At the DFT (r2SCAN) level, Ba₃Ag₂AuBi₃ in P6̄2m shows a cell volume per atom of 33.3 Å^3/atom.

At the DFT (r2SCAN) level, Co₅NiPt₂ in P4/mmm shows an E_f of -0.08 eV atom⁻¹.